| Formula | Space group | System | Functional | Remark | Result |
|---|---|---|---|---|---|
| alpha-gallium(III) nitride | - | Mo in an interstitial position, charge +1, spin 1/2, about C3v symmetry, nucleus: N with 4 Ga at 1.92 to 2.20 Å and 1 Mo at 2.25 Å, 2.25 Å from the atom with the most spin, mean of 3 alike | HSE06 | - | a$_{iso}$(¹⁴N) 1.30 MHz; nitrogen-14 anisotropic hyperfine parameter (A∥ − a)/2 2.20 MHz; e²Qq/h (¹⁴N) 0.68 MHz; EFG asymmetry (V$_{xx}$ − V$_{yy}$)/V$_{zz}$ 0.16; local spin population from Voronoi analysis 0.046 electrons; s-orbital spin population in the atom's PAW sphere 0.001 electrons |
| wurtzite aluminum nitride | P6$_{3}$mc | native N interstitial paired with a B-on-Al substitution, charge +1, spin 1, about Cs symmetry, nucleus: N with 1 B at 1.61 Å and 3 Al at 1.90 to 1.96 Å, 2.45 Å from the atom with the most spin, mean of 2 alike | PBEsol on HSE06 geometries | the ground state is unsure | a$_{iso}$(¹⁴N) 4.74 MHz; nitrogen-14 anisotropic hyperfine parameter (A∥ − a)/2 1.39 MHz; e²Qq/h (¹⁴N) 1.29 MHz; local spin population from Voronoi analysis 0.050 electrons |
| zinc blende boron nitride | - | Cr-on-B substitution, charge -1, spin 2, about Cs symmetry, nucleus: N with 3 B at 1.49 to 1.51 Å and 1 Cr at 1.86 Å, 1.86 Å from the atom with the most spin, mean of 2 alike | r²SCAN on HSE06 geometries | in a test radical the isotropic part was over 25% off the all-electron value | a$_{iso}$(¹⁴N) -1.26 MHz; nitrogen-14 anisotropic hyperfine parameter (A∥ − a)/2 0.70 MHz |